Crystal	Case	Functional	Remark	Direction-averaged optical permittivity
scandium-doped tetragonal ZrO2 (space group P42/nmc) with Sc on 6.25% of its cation sites and compensating vacancies on 1.56% of its O sites	polar-phase (111) in-plane lattice, ε_∥ = +1%, this phase in its lowest-energy epitaxial orientation, single quasirandom Zr30Sc2O63 supercell	PBEsol	not checked against measurements	5.50
tetragonal HfO2 (P42/nmc)	film constrained in plane to the (001) net of the polar phase, biaxially strained by +1%, in its own energetically favored orientation	r2SCAN	not checked against measurements	4.70